First-principles data

Zr$_{2}$Ti$_{2}$CN$_{3}$ (R$\bar{3}$m), +1.5% isotropic strain within the (0001) plane; DFT-LDA; computed energy band gap 0.00 eV
ordered W$_{0.5}$Mo$_{0.5}$O$_{3}$ (Cmm2), at 9 GPa; DFT-LDA; computed energy band gap 0.92 eV
cubic sodium tantalum oxide (Pm$\bar{3}$m); HSE06@PBE; computed energy band gap 4.04 eV; vs observed: NaTaO3 (orthorhombic, Pnma): band gap = 4.1 eV (direct)
WAl$_{4}$ (Cm), +1% isotropic strain within the (010) plane; GGA-PBE; computed energy band gap 0.00 eV
ordered Sn$_{0.75}$Si$_{0.25}$O$_{2}$ (Immm), +0.75% isotropic strain within the (001) plane; HSE06@PBE; computed energy band gap 3.12 eV
Fe$_{2}$PtNi (P2/m), -1.5% isotropic strain within the (001) plane; RPBE; computed energy band gap 0.00 eV
ordered RuGe$_{0.75}$Si$_{0.25}$ (R3), +2% isotropic strain within the (11$\bar{2}$0) plane; WC (remark: doubtful: the gap is so narrow that the bands may be crossed or inverted); computed energy band gap 0.02 eV
bismuth orthovanadate (P4/nbm), +2.4% uniaxial strain parallel to [100]; B3LYP; computed energy band gap 2.67 eV